DFT results

W5Si3 [I4/mcm], 0.2 at.% excess W | r2SCAN + dilute-defect thermodynamics (remark: this method missed its lab check on diffusion in compounds) | effective activation energy at 300 °C of diffusion by the W vacancy, formation plus migration (in the basal plane): 5.21 eV | effective activation energy at 300 °C of diffusion by the Si interstitial, formation plus migration (in the basal plane): 7.19 eV